Computed values

SnV2S5Te (P3m1), at the lattice parameters of SnMo2S5Te by rev-vdW-DF2 -> N(E) within ~0.2 eV of EF 0.450 states/eV per atom, near-EF spin polarization -58.34 %, largest on-site spin moment 0.718 Bohr magnetons
CaFeOTe (P21/m), -2% biaxial strain in the (001) plane by PBEsol -> atomic volume 18.7 Å3/atom
Mn5Pd (Pmmm) by r²SCAN -> atomic volume 11.3 Å3/atom
Y2CoPd3 (R-3m) by PBEsol (remark: without LO-TO splitting) -> ω_max(Γ) 267 cm-1
Hf3Ta2WN6 (P3m1) by SevenNet-l3i5 (machine-learned potential) -> atomic volume 11.1 Å3/atom
CaNiSn (P4/nmm), [001] axis strained uniaxially by +2% by PBEsol+SOC -> N(E) within ~0.2 eV of EF 0.742 states/eV per atom
In4Sn3PbTe4 (Pm), at the lattice parameters of In4PbGe3Te4 by HSE06+D3(BJ) -> theoretical minimum direct band gap 0.258 eV
SiGeO4 (I-4) by HSEsol -> theoretical energy gap 6.76 eV